Computed values

* monoclinic HfO2 in P21/c, La on Hf's site next to W on Hf's site, charge +2, spin 1/2, about C1 symmetry, nucleus: Hf with 7 O at 2.00 to 2.57 Å, 2.19 Å from the atom with the most spin: DD-PBE0 on HSE06 geometries (remark: the isotropic part lacks core polarization) Hf-177 isotropic HFCC -25.2 MHz, ¹⁷⁷Hf anisotropic hyperfine parameter b (A∥ = a + 2b) 0.94 MHz